We ran optB88-vdW on Sc3MgGa2 (space group P4/mmm) (remark: doubtful: it includes the strain energy of another functional's geometry) and found that its energy of formation is -0.43 eV per atom.
When cadmium carbodiimide (space group R-3m) (+0.5% biaxial strain in the (0001) plane) is calculated with MN12-SX, the computed smallest direct gap is 3.266 eV.
When Ga5Al2SbAs6 (space group R3m) is calculated with GW (G0W0 from HSE06), the computed band gap is 0.99 eV.
We ran HSE06 on ZrNiCuAl (space group P-6m2) and found that its density of states within about 0.2 eV of the Fermi level is 0.522 states/eV per atom.
We ran PBEsol+D3(BJ) on CuI (space group P-3m1) and found that its lowest optical phonon at the zone centre (negative if imaginary) is 46.89 cm⁻¹.
We ran PET-OMat-S (machine-learned potential) on NaLiAg2HfS4 (space group P-42m) and found that its volume is 25.2 Å³ per atom.
When HgGaAlSe4 (space group I-4) is calculated with HSE06, the computed band gap is 2.25 eV.
When Sc4SiSe3 (space group I4/mmm) (+2% uniaxial strain along [100]) is calculated with LDA, the volume is 19.4 Å³ per atom.
We ran MACE-MPA-0 (machine-learned potential) on SrPbS2O8 (space group P-3m1) and found that its elastic constant C44 is 19.61 GPa, its Poisson's ratio (Hill average) is 0.376, its longitudinal speed of sound in a polycrystal is 3.828 km/s, its transverse speed of sound in a polycrystal is 1.708 km/s and its elastic Debye temperature is 224.5 K.
When HfNb3Zn4 (space group I4/mmm) is calculated with HSE06 (remark: without LO-TO splitting), the top optical phonon is 249 cm⁻¹.
We ran GLLB-SC on Bi4Sb2S3 (space group P-3m1) (+2.25% biaxial strain in the (0001) plane, other dimensions held) (remark: doubtful: the k-points may have missed a band edge, or a crossing of bands) and found that its computed band gap is 0.97 eV.
We ran r2SCAN on InAsSnS (space group R3m) and found that its density is 5.133 g/cm³, its mean distance to the nearest neighbour is 2.646 Å, its lattice constant a is 4.661 Å, its lattice constant c is 17.57 Å and its mean distance from the As site to its 4 nearest neighbours is 2.745 Å.